the (112̄0) Ba₄CaTe₅ surface in R3̄m, #166 (film thickness 9.6 Å) was studied in GGA-PBEsol, where its electron affinity (EA) equals 2.62 eV.
Within GGA-PBEsol, an Ag-on-Mg substitution (Ag_Mg) in MgTe₄Y₂ in I4₁/amd, #141 (1-in-4 replacement) is found to have a substitutional energy of 2.01 eV.